{"formula": "aqueous Si-O scission with HF₂⁻ as the etching species (SiF₃-OSiH₃ cluster for SiO₂)", "case": "2 further explicit waters, etchant at 1 mol/L, associative path", "xc": "ωB97M-V/SMD//B3LYP-D4", "remark": "this method missed its lab check", "electronic complexation energy (reactant complex minus separated reactants) [kJ mol⁻¹]": -21.8, "electronic energy of the first intermediate (adduct) relative to the separated reactants [kJ mol⁻¹]": -82.2, "relative electronic energy of TS2 (Si-F forming and H transfer) vs. separated reactants [kJ mol⁻¹]": -70.6, "electronic energy of the adduct intermediate IM2 with respect to the separated reactants [kJ mol⁻¹]": -87.4, "ΔE(TS3) vs. separated reactants (2 H transfers) [kJ mol⁻¹]": -84.2, "electronic energy of INT3 (adduct) relative to the separated reactants [kJ mol⁻¹]": -115.2}
{"formula": "breaking of the Si-O bond in Si(OH)F₂-OH with H₂PO₄⁻ as the aqueous etching species", "case": "3 further explicit waters, etchant at 1 mol/L, associative path", "xc": "ωB97M-V/SMD//B3LYP-D4", "remark": "this method missed its lab check", "electronic complexation energy (reactant complex minus separated reactants) [kJ mol⁻¹]": -62.0, "ΔE‡_el (separated reactants → TS1, Si-O bond formation) [kJ mol⁻¹]": -54.9, "electronic energy of the first intermediate (adduct) relative to the separated reactants [kJ mol⁻¹]": -68.0, "electronic energy ΔE of the second TS (transfer of H) measured from the separated reactants [kJ mol⁻¹]": -38.4, "electronic energy of the adduct intermediate IM2 with respect to the separated reactants [kJ mol⁻¹]": -48.8, "third-step (Si–O bond scission) transition-state electronic energy relative to the reactants at infinite separation [kJ mol⁻¹]": -42.2}
{"formula": "aqueous-phase Si–O bond scission in the SiO₂ cluster model Si(OH)F₂-OSi(OH)₃ by HO₂⁻ without O–O cleavage in the anion", "case": "3 further explicit waters, etchant at 1 mol/L, associative path", "xc": "ωB97M-V/SMD//B3LYP-D4", "remark": "this method missed its lab check", "electronic complexation energy (reactant complex minus separated reactants) [kJ mol⁻¹]": -121.9, "relative electronic energy of TS1 (Si–O formation and H transfer, separated reactants set to zero) [kJ mol⁻¹]": -70.3, "electronic energy of the first intermediate (adduct) relative to the separated reactants [kJ mol⁻¹]": -124.7, "TS2 electronic energy referenced to the free reactants (Si-O bond-forming step) [kJ mol⁻¹]": -89.5, "electronic energy of the adduct intermediate IM2 with respect to the separated reactants [kJ mol⁻¹]": -100.2, "ΔE(TS3) vs. separated reactants (3 H transfers) [kJ mol⁻¹]": -65.0}
{"formula": "aqueous Ge-O scission with OH⁻ as the etching species (Ge(OH)₃-OGe(OH)₃ cluster for GeO₂)", "case": "no further explicit waters, etchant at 1 mol/L, associative path", "xc": "ωB97M-V/SMD//B3LYP-D4", "remark": "this method missed its lab check; with so few waters the separated reactants lie too high, so the etchant seems too reactive", "electronic complexation energy (reactant complex minus separated reactants) [kJ mol⁻¹]": -107.8, "relative electronic energy of TS1 (Ge–O formation and H transfer, separated reactants set to zero) [kJ mol⁻¹]": -89.6, "electronic energy of INT (adduct) relative to infinitely separated reactants [kJ mol⁻¹]": -131.5, "electronic energy of TS2 (Ge-O bond cleavage) relative to the separated reactants [kJ mol⁻¹]": -94.9, "electronic energy of the product complex relative to the isolated reactants [kJ mol⁻¹]": -101.9}
{"formula": "aqueous Ge-Si scission with NH₂O⁻ as the etching species (GeH(OH)₂-SiH₃ cluster for SiGe)", "case": "3 further explicit waters, etchant at 1 mol/L, associative path", "xc": "ωB97M-V/SMD//B3LYP-D4", "remark": "this method missed its lab check", "electronic complexation energy (reactant complex minus separated reactants) [kJ mol⁻¹]": -63.2, "relative electronic energy of TS1 (Ge–O formation and H transfer, separated reactants set to zero) [kJ mol⁻¹]": -36.8, "electronic energy of the first intermediate (adduct) relative to the separated reactants [kJ mol⁻¹]": -65.6, "electronic energy of TS2 (Ge-Si bond cleavage) relative to the separated reactants [kJ mol⁻¹]": 21.2, "electronic energy of the bond-cleaved second intermediate (new substituent at the center) measured from the reactants at infinite separation [kJ mol⁻¹]": 6.7, "third-step (H transfer) transition-state electronic energy relative to the reactants at infinite separation [kJ mol⁻¹]": 25.7}
{"formula": "aqueous oxidation of the Si-B bond of SiF3-BH3⁻ (a cluster model of boron-doped silicon) by peracetic acid", "case": "3 further explicit waters, etchant at 1 mol/L, multistep oxidation", "xc": "ωB97M-V/SMD//B3LYP-D4", "remark": "this method missed its lab check", "electronic complexation energy (reactant complex minus separated reactants) [kJ mol⁻¹]": -30.1, "electronic energy ΔE of transition state 1 (2 hydrogen transfers and Si–O bond formation) referenced to the free reactants [kJ mol⁻¹]": 39.1, "electronic energy of INT (adduct) relative to infinitely separated reactants [kJ mol⁻¹]": 31.0, "ΔEel of the second saddle point vs. separated reactants, B-O forms, Si-B breaks, O-O breaks and H transfer [kJ mol⁻¹]": 58.0, "electronic energy of the product complex relative to the isolated reactants [kJ mol⁻¹]": -506.2}
{"formula": "H₃O⁺-promoted hydrolysis in water of the Sc-O bond in Sc(OH)₂(H₂O)-OSi(OH)₃, a cluster model of scandium silicate", "case": "3 further explicit waters, etchant at 1 mol/L, hydrolysis", "xc": "ωB97M-V/SMD//B3LYP-D4", "remark": "this method missed its lab check; includes the metal's uptake of water; the metal may hold too few waters; forms with a further bridge, which can be much lower, were left out", "electronic complexation energy (reactant complex minus separated reactants) [kJ mol⁻¹]": -169.6, "electronic energy of the Sc–O bond-breaking TS with respect to the isolated reactants [kJ mol⁻¹]": -109.6, "electronic energy of the product complex relative to the isolated reactants [kJ mol⁻¹]": -141.9}
{"formula": "Si–Si bond cleavage in the silicon cluster model SiH₂(OH)-SiH₃ by OH⁻ in the presence of N(CH₃)₄⁺ in aqueous solution", "case": "3 further explicit waters, etchant at 1 mol/L, its parts already together, associative path", "xc": "ωB97M-V/SMD//B3LYP-D4", "remark": "this method missed its lab check", "electronic complexation energy (reactant complex minus separated reactants) [kJ mol⁻¹]": -80.0, "ΔE‡_el (separated reactants → TS1, Si-O bond formation) [kJ mol⁻¹]": -34.2, "electronic energy of the first intermediate (adduct) relative to the separated reactants [kJ mol⁻¹]": -59.4, "TS2 electronic energy referenced to the free reactants (Si-Si bond-breaking step) [kJ mol⁻¹]": -55.5, "electronic energy of the bond-cleaved second intermediate (new substituent at the center) measured from the reactants at infinite separation [kJ mol⁻¹]": -79.6, "third-step (H transfer) transition-state electronic energy relative to the reactants at infinite separation [kJ mol⁻¹]": -68.4}
{"formula": "Si–H bond cleavage by water, assisted by aqueous NH₃, in Si(SiH₃)₂(OH)-H (a cluster model of Si)", "case": "3 further explicit waters, etchant at 1 mol/L, associative path", "xc": "ωB97M-V/SMD//B3LYP-D4", "remark": "this method missed its lab check", "electronic complexation energy (reactant complex minus separated reactants) [kJ mol⁻¹]": -43.0, "relative electronic energy of TS1 (Si–O formation and H transfer, separated reactants set to zero) [kJ mol⁻¹]": -4.6, "electronic energy of the first intermediate (adduct) relative to the separated reactants [kJ mol⁻¹]": -22.0, "electronic energy of the bond-cleaved second intermediate (new substituent at the center) measured from the reactants at infinite separation [kJ mol⁻¹]": 2.8, "third-step (H transfer) transition-state electronic energy relative to the reactants at infinite separation [kJ mol⁻¹]": 13.1, "electronic energy of the product complex relative to the isolated reactants [kJ mol⁻¹]": -92.9}
{"formula": "aqueous reaction Si(NHSiH₃)(OH)₂-NHSiH₃ + H₂PO₄⁻ (Si–N scission, SiN_x cluster model)", "case": "3 further explicit waters, etchant at 1 mol/L, associative path", "xc": "ωB97M-V/SMD//B3LYP-D4", "remark": "this method missed its lab check", "electronic complexation energy (reactant complex minus separated reactants) [kJ mol⁻¹]": -54.6, "ΔE‡_el (separated reactants → TS1, Si-O bond formation) [kJ mol⁻¹]": -20.0, "electronic energy of INT (adduct) relative to infinitely separated reactants [kJ mol⁻¹]": -77.3, "electronic energy of TS2 (Si-N bond cleavage) relative to the separated reactants [kJ mol⁻¹]": -62.7, "electronic energy of the product complex relative to the isolated reactants [kJ mol⁻¹]": -98.8}
{"formula": "wet-etch step in which aqueous F⁻ breaks the Si-O bond of the SiO₂ cluster model Si(OH)₂F-OSiH₃", "case": "no further explicit waters, etchant at 1 mol/L, associative path", "xc": "ωB97M-V/SMD//B3LYP-D4", "remark": "this method missed its lab check; with so few waters the separated reactants lie too high, so the etchant seems too reactive", "electronic complexation energy (reactant complex minus separated reactants) [kJ mol⁻¹]": -67.9, "ΔE‡_el (separated reactants → TS1, Si-F bond formation) [kJ mol⁻¹]": -66.2, "electronic energy of INT (adduct) relative to infinitely separated reactants [kJ mol⁻¹]": -119.7, "electronic energy of TS2 (Si-O bond cleavage) relative to the separated reactants [kJ mol⁻¹]": -42.6, "electronic energy of the product complex relative to the isolated reactants [kJ mol⁻¹]": -68.1}
{"formula": "oxidation of the Si–Ge bond in Si(OH)₃-GeH₃ (a cluster model of SiGe) by aqueous H₂O₂ in the presence of HF", "case": "3 further explicit waters, etchant at 1 mol/L, its parts already together, multistep oxidation", "xc": "ωB97M-V/SMD//B3LYP-D4", "remark": "this method missed its lab check", "electronic complexation energy (reactant complex minus separated reactants) [kJ mol⁻¹]": -45.5, "relative electronic energy of TS1 (Si–O formation and H transfer, separated reactants set to zero) [kJ mol⁻¹]": 4.4, "electronic energy of INT (adduct) relative to infinitely separated reactants [kJ mol⁻¹]": 8.4, "electronic energy of the second transition state relative to the separated reactants (Ge-O forms, Si-Ge breaks, O-O breaks and 3 H transfers) [kJ/mol]": 45.3, "electronic energy of the product complex relative to the isolated reactants [kJ mol⁻¹]": -546.3}
{"formula": "oxidation in aqueous solution of the Si-Si bond in SiF₂-Si on an edge of a ten-silicon-atom cage capped with H, mimicking a (100) face, by CH3C(O)OOH together with HF", "case": "3 further explicit waters, etchant at 1 mol/L, its parts already together, multistep oxidation", "xc": "ωB97M-V/SMD//B3LYP-D4", "remark": "this method missed its lab check", "electronic complexation energy (reactant complex minus separated reactants) [kJ mol⁻¹]": -42.1, "relative electronic energy of TS1 (Si–O formation and H transfer, separated reactants set to zero) [kJ mol⁻¹]": -22.2, "electronic energy of INT (adduct) relative to infinitely separated reactants [kJ mol⁻¹]": -28.3, "electronic energy of the second transition state relative to the separated reactants (Si-O forms, Si-Si breaks, O-O breaks and 2 H transfers) [kJ/mol]": -2.9, "electronic energy of the product complex relative to the isolated reactants [kJ mol⁻¹]": -592.5}
{"formula": "reaction in which Br₂ oxidises the Ge–Ge bond of the germanium model fragment GeH₂(GeH₃)-GeH₃ in an aqueous medium", "case": "3 further explicit waters, etchant at 1 mol/L, one-step oxidation", "xc": "ωB97M-V/SMD//B3LYP-D4", "remark": "this method missed its lab check", "electronic complexation energy (reactant complex minus separated reactants) [kJ mol⁻¹]": -1.3, "electronic energy of the transition state relative to the separated reactants (2 Ge-Br bonds form, Ge-Ge breaks and Br-Br breaks) [kJ/mol]": 48.3, "electronic energy of the product complex relative to the isolated reactants [kJ mol⁻¹]": -263.3}
{"formula": "Si-H bond cleavage in SiH₃-H by HF in the presence of H₃O⁺ in water", "case": "3 further explicit waters, etchant at 1 mol/L, its parts already together, direct path with no adduct", "xc": "ωB97M-V/SMD//B3LYP-D4", "remark": "this method missed its lab check", "electronic complexation energy (reactant complex minus separated reactants) [kJ mol⁻¹]": -11.9, "relative electronic energy of the TS (Si-F formation, Si-H cleavage, 3 H transfers) vs. separated reactants [kJ mol⁻¹]": 47.8, "electronic energy of the product complex relative to the isolated reactants [kJ mol⁻¹]": -79.8}
{"formula": "aqueous oxidation of the Ge-Ge bond of GeH-Ge at a corner of a ten-atom cage cut from germanium and capped with H, as on a (111) face (a cluster model of germanium) by H2O2", "case": "3 further explicit waters, etchant at 1 mol/L, one-step oxidation", "xc": "ωB97M-V/SMD//B3LYP-D4", "remark": "this method missed its lab check", "electronic complexation energy (reactant complex minus separated reactants) [kJ mol⁻¹]": -32.0, "electronic energy of the product complex relative to the isolated reactants [kJ mol⁻¹]": -372.7}
{"formula": "aqueous oxidation of the Si-Ge bond of Si(OH)-Ge at a corner of a ten-atom cage cut from silicon and capped with H, as on a (111) face, with Si elsewhere (a cluster model of SiGe) by peracetic acid", "case": "3 further explicit waters, etchant at 1 mol/L, multistep oxidation", "xc": "ωB97M-V/SMD//B3LYP-D4", "remark": "this method missed its lab check", "electronic complexation energy (reactant complex minus separated reactants) [kJ mol⁻¹]": -46.0, "relative electronic energy of TS1 (Si–O formation and H transfer, separated reactants set to zero) [kJ mol⁻¹]": 6.6, "electronic energy of INT (adduct) relative to infinitely separated reactants [kJ mol⁻¹]": -1.7, "Eel(TS2) − Eel(separated reactants) for Ge-O bond formation and Si-Ge and O-O bond cleavage [kJ mol⁻¹]": 23.3, "electronic energy of the product complex relative to the isolated reactants [kJ mol⁻¹]": -488.5}
{"formula": "HF-induced splitting of Sn(OH)-OSnOH (SnO model cluster) at its Sn–O bond with H₃O⁺ as co-reactant under aqueous conditions", "case": "3 further explicit waters, etchant at 1 mol/L, its parts already together, a path on which the metal first binds the new group", "xc": "ωB97M-V/SMD//B3LYP-D4", "remark": "this method missed its lab check; includes the metal's uptake of water; the metal may hold too few waters; forms with a further bridge, which can be much lower, were left out", "electronic complexation energy (reactant complex minus separated reactants) [kJ mol⁻¹]": -206.5, "ΔE‡_el (separated reactants → TS1, Sn-F bond formation) [kJ mol⁻¹]": -194.5, "reaction intermediate electronic energy (bond not yet cleaved, incoming non-water group coordinated to the metal, zero at infinitely separated reactants) [kJ mol⁻¹]": -235.1, "electronic energy of the product complex relative to the isolated reactants [kJ mol⁻¹]": -214.2}
{"formula": "the aqueous oxidation of the Si-H bond of Si(CH3)3-H (a cluster model of hydrogen-rich SiC or SiCO) by H2O2", "case": "3 further explicit waters, etchant at 1 mol/L, one-step oxidation", "xc": "ωB97M-V/SMD//B3LYP-D4", "remark": "this method missed its lab check", "electronic complexation energy (reactant complex minus separated reactants) [kJ mol⁻¹]": -18.2, "electronic energy of the product complex relative to the isolated reactants [kJ mol⁻¹]": -472.1}
{"formula": "aqueous-phase oxidation by the ClO⁻ anion of the Ge–H bond in SiGe modeled as a GeH₂(SiH₃)–H cluster", "case": "3 further explicit waters, etchant at 1 mol/L, one-step oxidation", "xc": "ωB97M-V/SMD//B3LYP-D4", "remark": "this method missed its lab check", "electronic complexation energy (reactant complex minus separated reactants) [kJ mol⁻¹]": -19.4, "electronic energy of the transition state relative to the separated reactants (Ge-O forms, H-O forms, Ge-H breaks and O-Cl breaks) [kJ/mol]": 79.3, "electronic energy of the product complex relative to the isolated reactants [kJ mol⁻¹]": -383.4}
{"formula": "the aqueous cleavage of the Ti-O bond of Ti(OH)3-OSi(OH)3 (a cluster model of a silicate of Ti) by HF2⁻", "case": "3 further explicit waters, etchant at 1 mol/L, a path on which the metal first binds the new group", "xc": "ωB97M-V/SMD//B3LYP-D4", "remark": "this method missed its lab check; includes the metal's uptake of water; the metal may hold too few waters; forms with a further bridge, which can be much lower, were left out", "electronic complexation energy (reactant complex minus separated reactants) [kJ mol⁻¹]": -101.2, "TS2 electronic energy referenced to the free reactants (Ti-F bond-forming step) [kJ mol⁻¹]": -118.3, "third-step (H transfer) transition-state electronic energy relative to the reactants at infinite separation [kJ mol⁻¹]": -110.4}
{"formula": "aqueous cleavage of the Ge-O bond of GeH2(GeH3)-OH (a cluster model of germanium) by OH⁻", "case": "3 further explicit waters, etchant at 1 mol/L, associative path", "xc": "ωB97M-V/SMD//B3LYP-D4", "remark": "this method missed its lab check", "electronic complexation energy (reactant complex minus separated reactants) [kJ mol⁻¹]": -44.7, "relative electronic energy of TS1 (Ge–O formation and H transfer, separated reactants set to zero) [kJ mol⁻¹]": -16.2, "electronic energy of INT (adduct) relative to infinitely separated reactants [kJ mol⁻¹]": -39.1, "relative electronic energy of transition state 2 (Ge-O scission and H transfer, separated reactants as zero) [kJ mol⁻¹]": -17.4, "electronic energy of the product complex relative to the isolated reactants [kJ mol⁻¹]": -44.7}
{"formula": "the aqueous oxidation of the Ge-Si bond of GeH(OH)2-SiH3 (a cluster model of SiGe) by ClO⁻", "case": "3 further explicit waters, etchant at 1 mol/L, multistep oxidation", "xc": "ωB97M-V/SMD//B3LYP-D4", "remark": "this method missed its lab check", "electronic complexation energy (reactant complex minus separated reactants) [kJ mol⁻¹]": -51.6, "ΔE‡_el (separated reactants → TS1, Si-O bond formation) [kJ mol⁻¹]": -45.2, "electronic energy of the intermediate relative to separated reactants, bond intact [kJ mol⁻¹]": -56.8, "electronic energy of the second transition state relative to the separated reactants (Ge-O forms, Ge-Si breaks and O-Cl breaks) [kJ/mol]": -26.4, "electronic energy of the product complex relative to the isolated reactants [kJ mol⁻¹]": -506.6}
{"formula": "wet-etch step in which aqueous H₂O₂ breaks the Nb-O bond of the Nb₂O₅ cluster model NbO(OH)₂-ONbO(OH)₂ while keeping its own O-O bond", "case": "3 further explicit waters, etchant at 1 mol/L, a path on which the metal first binds the new group", "xc": "ωB97M-V/SMD//B3LYP-D4", "remark": "this method missed its lab check; includes the metal's uptake of water; the metal may hold too few waters; forms with a further bridge, which can be much lower, were left out", "electronic complexation energy (reactant complex minus separated reactants) [kJ mol⁻¹]": -111.9, "electronic energy ΔE of intermediate 2 measured from the isolated reactants, with the bond retained and a new non-aqua ligand on the metal [kJ mol⁻¹]": -103.3, "third-step (H transfer) transition-state electronic energy relative to the reactants at infinite separation [kJ mol⁻¹]": -88.0}
{"formula": "H₃O⁺-mediated Al–As bond hydrolysis in Al(OH)₂(H₂O)–AsH₂ (AlAs cluster model) in aqueous solution", "case": "3 further explicit waters, etchant at 1 mol/L, hydrolysis", "xc": "ωB97M-V/SMD//B3LYP-D4", "remark": "this method missed its lab check; includes the metal's uptake of water; the metal may hold too few waters", "electronic complexation energy (reactant complex minus separated reactants) [kJ mol⁻¹]": -80.7, "electronic energy of the transition state relative to the separated reactants (Al-As breaks and H transfer) [kJ/mol]": -47.8, "electronic energy of the product complex relative to the isolated reactants [kJ mol⁻¹]": -154.5}
{"formula": "wet-etch step in which aqueous H₂O₂ breaks the Al-O bond of the Al₂O₃ cluster model AlF₂(H₂O)-OAl(OH)₂(H₂O) while keeping its own O-O bond", "case": "3 further explicit waters, etchant at 1 mol/L, a path on which the metal first binds the new group", "xc": "ωB97M-V/SMD//B3LYP-D4", "remark": "this method missed its lab check; includes the metal's uptake of water; the metal may hold too few waters; forms with a further bridge, which can be much lower, were left out", "electronic complexation energy (reactant complex minus separated reactants) [kJ mol⁻¹]": -116.1, "ΔE_elec of Int1 (incoming non-aqua ligand coordinated to the metal, bond not yet cleaved) relative to infinitely separated reactants [kJ mol⁻¹]": -102.2, "electronic energy of TS2 (2 H transfers) relative to the separated reactants [kJ mol⁻¹]": -72.1, "electronic energy ΔE of intermediate 2 measured from the isolated reactants, with the bond retained and a new non-aqua ligand on the metal [kJ mol⁻¹]": -106.4, "third-step (Al–O bond scission) transition-state electronic energy relative to the reactants at infinite separation [kJ mol⁻¹]": -65.9}
{"formula": "Al–O bond cleavage by H₃PO₄ in the aluminum silicate cluster model Al(OH)₂(H₂O)-OSi(OH)₃ in aqueous solution", "case": "3 further explicit waters, etchant at 1 mol/L, a path on which the metal first binds the new group", "xc": "ωB97M-V/SMD//B3LYP-D4", "remark": "this method missed its lab check; includes the metal's uptake of water; the metal may hold too few waters; forms with a further bridge, which can be much lower, were left out", "electronic complexation energy (reactant complex minus separated reactants) [kJ mol⁻¹]": -114.1, "ΔE_elec of Int1 (incoming non-aqua ligand coordinated to the metal, bond not yet cleaved) relative to infinitely separated reactants [kJ mol⁻¹]": -103.5, "electronic energy ΔE of intermediate 2 measured from the isolated reactants, with the bond retained and a new non-aqua ligand on the metal [kJ mol⁻¹]": -149.2, "ΔE(TS3) vs. separated reactants (2 H transfers) [kJ mol⁻¹]": -96.5}
{"formula": "the aqueous cleavage of the Si-Sb bond of SiF3-SbH2 (a cluster model of antimony-doped silicon) by F⁻", "case": "3 further explicit waters, etchant at 1 mol/L, associative path", "xc": "ωB97M-V/SMD//B3LYP-D4", "remark": "this method missed its lab check", "electronic complexation energy (reactant complex minus separated reactants) [kJ mol⁻¹]": -23.9, "electronic energy of the first intermediate (adduct) relative to the separated reactants [kJ mol⁻¹]": -87.7, "TS2 electronic energy referenced to the free reactants (Si-O bond-forming step) [kJ mol⁻¹]": -70.0, "electronic energy of the adduct intermediate IM2 with respect to the separated reactants [kJ mol⁻¹]": -86.6, "third-step (Si–Sb bond scission) transition-state electronic energy relative to the reactants at infinite separation [kJ mol⁻¹]": -64.6, "ΔE(INT3) from separated reactants, cleaved bond and new group on the center [kJ mol⁻¹]": -73.2}
{"formula": "Si-H oxidation in Si(SiH₃)F₂-H by ethaneperoxoic acid with HF in water (Si cluster model)", "case": "3 further explicit waters, etchant at 1 mol/L, its parts already together, multistep oxidation", "xc": "ωB97M-V/SMD//B3LYP-D4", "remark": "this method missed its lab check", "electronic complexation energy (reactant complex minus separated reactants) [kJ mol⁻¹]": -31.1, "electronic energy ΔE of transition state 1 (3 hydrogen transfers and Si–O bond formation) referenced to the free reactants [kJ mol⁻¹]": -12.7, "electronic energy of INT (adduct) relative to infinitely separated reactants [kJ mol⁻¹]": -21.8, "TS2 electronic energy relative to separated reactants (H-O forms, Si-H breaks, O-O breaks, H transfer) [kJ mol⁻¹]": 28.7, "electronic energy of the product complex relative to the isolated reactants [kJ mol⁻¹]": -505.8}
{"formula": "Si–Si bond rupture in aqueous medium with F⁻ as the etching species (silicon represented by the cluster SiH(SiH₃)₂–SiH₃)", "case": "3 further explicit waters, etchant at 1 mol/L, associative path", "xc": "ωB97M-V/SMD//B3LYP-D4", "remark": "this method missed its lab check", "electronic complexation energy (reactant complex minus separated reactants) [kJ mol⁻¹]": -33.0, "electronic energy of the first intermediate (adduct) relative to the separated reactants [kJ mol⁻¹]": -5.7, "electronic energy of the bond-cleaved second intermediate (new substituent at the center) measured from the reactants at infinite separation [kJ mol⁻¹]": 43.5, "electronic energy of the third TS with respect to the isolated reactants, Si-O bond forming coupled with H transfer [kJ mol⁻¹]": 59.1, "electronic energy of the product complex relative to the isolated reactants [kJ mol⁻¹]": -71.2}
{"formula": "oxidation of the Si–H bond in the silicon cluster model SiH(SiH₃)₂–H by HO₂⁻ in aqueous solution", "case": "4 further explicit waters, etchant at 1 mol/L, multistep oxidation", "xc": "ωB97M-V/SMD//B3LYP-D4", "remark": "this method missed its lab check", "electronic complexation energy (reactant complex minus separated reactants) [kJ mol⁻¹]": -23.1, "ΔE‡_el (separated reactants → TS1, Si-O bond formation) [kJ mol⁻¹]": -21.1, "electronic energy of INT (adduct) relative to infinitely separated reactants [kJ mol⁻¹]": -32.6, "Eel(TS2) − Eel(separated reactants) for H-O bond formation and Si-H and O-O bond cleavage [kJ mol⁻¹]": 35.0, "electronic energy of the product complex relative to the isolated reactants [kJ mol⁻¹]": -464.6}
{"formula": "wet-chemical oxidation of the Ge-Ge bond in the germanium model cluster Ge(GeH₃)₂(OH)-GeH₃ by aqueous H₂O₂ containing HF", "case": "3 further explicit waters, etchant at 1 mol/L, its parts already together, multistep oxidation", "xc": "ωB97M-V/SMD//B3LYP-D4", "remark": "this method missed its lab check", "electronic complexation energy (reactant complex minus separated reactants) [kJ mol⁻¹]": -39.2, "electronic energy of INT (adduct) relative to infinitely separated reactants [kJ mol⁻¹]": -26.6, "ΔE(TS2) relative to separated reactants, Ge-O formation with Ge-Ge and O-O cleavage and H transfer [kJ mol⁻¹]": 95.6, "electronic energy of the product complex relative to the isolated reactants [kJ mol⁻¹]": -419.1}